First-principles data

When TiSiCO$_{6}$ in P2 is calculated with LAK, the average electron effective mass is 2.86 m_e. We ran AM05 on K$_{4}$AgAuP$_{2}$ in C2/m and found that its average electron effective mass is 0.29 m_e. We ran PBEsol on ordered Cd$_{0.2}$Zn$_{0.8}$S$_{0.8}$Te$_{0.1}$Se$_{0.1}$ in Pm and found that its average electron effective mass is 0.14 m_e. When ordered Sn$_{0.1}$Ge$_{0.1}$Si$_{0.8}$C in Pm is calculated with mBJ, the average electron effective mass is 0.37 m_e.